Computed values

Calculations on a CaHCl(11-20) slab (P6_3/mmc) (7.7 Å film) with PW91 yield an ionization potential of 4.86 eV. With PBE+D3(BJ), we obtain for the (100) surface of Ga2AlSbAs2 (Imm2) (8.3 Å film) an ionization potential of 4.75 eV. With rev-vdW-DF2, we obtain for a nanosheet of ZrSSe (P3m1) (3 layers) (remark: doubtful) an ionization potential of 5.86 eV. With rVV10, we obtain for a nanosheet of PbGeBr2I2 (P2/m) (3 layers) an ionization potential of 6.39 eV.